First-principles data

Crystal  Space group  System  Functional  Result
Nb3Rh  Pm-3n  Pb substituting for Rh, 1 in 8  DFT-r2SCAN  density of states within about 0.4 eV of the Fermi energy 0.884 states/eV per atom
ordered Cd₀.₆Zn₀.₄S  -  (100) thin film, about 8 Å thick ({110} on the underlying cubic axes), with O for the outermost S  sX-LDA  calculated band-gap energy 1.7 eV
CoPt  I4₁/amd, no. 141  -  EAM (force field)  wavenumber of the lowest-lying optical phonon at the Brillouin zone centre (negative if imaginary) 126.9 cm-1
ordered Zr₀.₄Ti₀.₆C  R-3m, no. 166  neutral O in an interstitial position, 40-atom cell, from the pure elements  DFT-r2SCAN  energy of formation 0.9 eV